Computed values

| compound | system | method | remark | result |
|---|---|---|---|---|
| cyclo[CCHCHCHCH]* on Si-terminated IrSi(011) (lattice axes b < a < c) | - | optB88-vdW//rev-vdW-DF2 | the same calculation in rev-vdW-DF2 missed its lab check | ΔEf [CH₄(g)/H₂(g) reference] 5.65 eV |
| CH3O adsorbed on Ru(0001) precovered with 1.3 (EtCp) per nm² | 1.59 nm² cell | optB88-vdW//rev-vdW-DF2 | the same calculation in rev-vdW-DF2 missed its lab check on clean surfaces | formation energy E_f with respect to gaseous CH₄, H₂O and H₂ 0.37 eV |
| N/Ti-terminated TiN(100) with adsorbed Ti(NH₂)(HI)I₂ | - | RPBE//rev-vdW-DF2 | the same calculation in rev-vdW-DF2 missed its lab check; a bond is so stretched that an adsorbate may be little more than its pieces; some starts fell apart, so it may be short-lived | reaction energy to form it from solid titanium and gaseous HI, NH₃ and H₂ -3.64 eV |
| interstitial H near the Al₂O₃/GaN(0001) interface | 5.1 Å into the amorphous Al2O3 from interface 1, the Ga face, (0001), of GaN against Al2O3, bonded to 1 O at charge +1, bonded to 1 Al at charge -1, Fermi level at the VBM of GaN, against H2 molecules | r²SCAN | one site in one model; the H stays a proton, with its electrons on the stack's own atoms; not checked against measurements | defect formation energy E_f for q = 0 2.28 eV |
| ZrCp2 adsorbed on Si-terminated ZrSi2(021) (axes c < a < b) | - | rev-vdW-DF2 | this method missed its lab check | formation energy with Zr(s), CH₄(g) and H₂(g) as reference states 7.98 eV |
| CH3CH(CH3)NCCHNC(CH)CH3 adsorbed on Al/Co-terminated CoAl(110) | - | r2SCAN+rVV10//rev-vdW-DF2 | the same calculation in rev-vdW-DF2 missed its lab check; the program warned about an electronic state; the slab's lower magnetic state isn't used | formation energy E_f with respect to gaseous CH₄, NH₃ and H₂ 7.29 eV |
| interstitial O in amorphous In-Zn oxide (In:Zn = 1:1) | at a site where it rests at charge 0 as a peroxide ion, with O bonded to Zn at 1.96 Å, In at 2.13 Å, and O bonded to Zn at 1.92 Å, In at 2.35 Å, Fermi level at the conduction band minimum, against ½O2 | HISS | a learned potential made the glass; not checked against measurements, and a related check on crystals missed; a single hole may be bound too weakly; one site in one model; a lower form of another sort isn't counted | E^f (q = -1) -0.04 eV |
| Al(EtCp)(CH3) adsorbed on Al/Ni-terminated NiAl(110) | - | RPBE//rev-vdW-DF2 | the same calculation in rev-vdW-DF2 missed its lab check | formation energy with Al(s), CH₄(g) and H₂(g) as reference states 8.52 eV |
| near-interface H interstitial in Si₃N₄/Si(001) | 0.3 Å into the Si from interface 2, bonded to 1 N at charge +1, bonded to 1 N at charge -1, Fermi level at the VBM of Si, against H2 molecules | r²SCAN | one site in one model; the H stays a proton, with its electrons on the stack's own atoms; not checked against measurements | defect formation energy E_f for q = 0 0.49 eV; defect formation energy E_f for q = -1 1.46 eV |
| Mo(CH3C(CH2)(CH3)N)((CH3)3CN)(N(CH3)2)2 adsorbed on Si-terminated tetragonal MoSi2(112) | - | RPBE//rev-vdW-DF2 | the same calculation in rev-vdW-DF2 missed its lab check | reaction energy to form it from solid molybdenum and gaseous CH₄, NH₃ and H₂ 12.78 eV |
| amorphous indium gallium oxide (1:1 In:Ga) with one O replaced by N | O site originally coordinated by two Ga (1.90, 1.92 Å) and one In (2.24 Å), Fermi level at the CBM, referenced to ½N₂ and ½O₂ | DD-PBE0 | a learned potential made the glass; not checked against measurements, and a related check on crystals missed; one site in one model; may include the glass's own relaxation | E^f (q = -1) 3.05 eV |
| interstitial H near the interface of Hf0.5Zr0.5O2/SiO2 on Si(001) | 1.6 Å into the amorphous SiO2 from interface 1, the upper (001) face of Si against SiO2, bonded to 1 Si at charge +1, bonded to 1 Si at charge -1, Fermi level at the VBM of Si, against H2 molecules | r²SCAN | one site in one model; probably a metastable form; not converged with the cell's size; not checked against measurements | defect formation energy E_f for q = +1 0.88 eV |
| Ni/Si-terminated NiSi(111) with adsorbed NiCl | - | RPBE//rev-vdW-DF2 | the same calculation in rev-vdW-DF2 missed its lab check | formation energy with Ni(s), HCl(g) and H₂(g) as reference states -1.61 eV |
| amorphous indium zinc oxide (1:3 In:Zn) with one O replaced by Cl | for EF at the conduction band minimum and ½Cl₂ and ½O₂ reservoirs, at the oxygen site formerly bound to zinc at 1.92 and 2.15 Å and indium at 2.17 and 2.43 Å | DD-PBE0 | a learned potential made the glass; not checked against measurements; one site in one model | E^f (q = +1) 1.85 eV |
| amorphous indium zinc oxide (2:1 In:Zn) with one O replaced by F | O site with In nearest neighbors at 2.05, 2.10, 2.20 and 2.34 Å before doping, EC − EF = 0, energies referred to ½F₂ and ½O₂ | HSE | a learned potential made the glass; not checked against measurements; one site in one model | E^f (q = +1) -2.14 eV |
| BH₂/Co(0001) adsorption system | - | optB88-vdW//rev-vdW-DF2 | the same calculation in rev-vdW-DF2 missed its lab check | ΔEf [BH₃(g)/H₂(g) reference] -1.58 eV |
| O at an interstitial site in amorphous In-Ga-Zn oxide (In:Ga:Zn = 3:1:1 at. ratio) | at a site where it rests at charge 0 as a peroxide ion, with O bonded to In at 2.23 Å, In at 2.26 Å, and O bonded to In at 2.08 Å, Ga at 2.14 Å, Fermi level at the conduction band minimum, against ½O2 | HSE06 (relaxed in HSE06) | a learned potential made the glass; not checked against measurements, and a related check on crystals missed; one site in one model | E^f (q = 0) 0.52 eV; E^f (q = -1) 0.77 eV; E^f (q = -2) 0.00 eV |
| N on O's site in amorphous In-Ga-Zn oxide (In:Ga:Zn = 3:1:2) | at an O site originally bonded to Zn at 1.93 Å, In at 2.17 Å, Zn at 2.22 Å, In at 2.26 Å, Fermi level at the conduction band minimum, against ½N2 and ½O2 | DD-PBE0 | a learned potential made the glass; not checked against measurements, and a related check on crystals missed; one site in one model | E^f (q = +1) 5.64 eV; E^f (q = -1) 4.09 eV |
| Al(C₂H₅)₃Cl adsorbed on the Al-terminated Al₃Ti(110) surface | - | r2SCAN+rVV10//rev-vdW-DF2 | the same calculation in rev-vdW-DF2 missed its lab check | reaction energy to form it from solid aluminum and gaseous CH₄, HCl and H₂ 2.36 eV |
| CH₂CHCH₂ on CH₃C/Ir(111) at a precoverage of 3.7 CH₃C/nm² | surface cell area 1.61 nm² | optB88-vdW//rev-vdW-DF2 | the same calculation in rev-vdW-DF2 missed its lab check on clean surfaces | ΔEf [CH₄(g)/H₂(g) reference] 1.95 eV |
| cyclo[CCH(O)CHCCHCH] adsorbed on W(110) | - | optB88-vdW//rev-vdW-DF2 | the same calculation in rev-vdW-DF2 missed its lab check | formation energy E_f with respect to gaseous H₂O, CH₄ and H₂ 5.12 eV |
| BHOC(CH₃)(CHC(CH₃)(O)) surface species on Mo(110) | - | optB88-vdW//rev-vdW-DF2 | the same calculation in rev-vdW-DF2 missed its lab check | formation energy relative to BH₃(g), H₂O(g), CH₄(g) and H₂(g) 0.78 eV |
| O at an interstitial site in low-density amorphous InGaZnO₄, ρ = 4.75 g cm⁻³ | at a site where it rests at charge 0 as a peroxide ion, with O bonded to Zn at 1.96 Å, Ga at 2.13 Å, and O bonded to Zn at 2.02 Å, In at 2.16 Å, Fermi level at the conduction band minimum, against ½O2 | HISS | a learned potential made the glass; not checked against measurements, and a related check on crystals missed; a single hole may be bound too weakly; one site in one model | E^f (q = -1) -0.43 eV |
| CHCC adsorbed on the Al-terminated Al₃Ta(110) surface | - | rev-vdW-DF2 | this method missed its lab check | ΔEf [CH₄(g)/H₂(g) reference] 4.04 eV |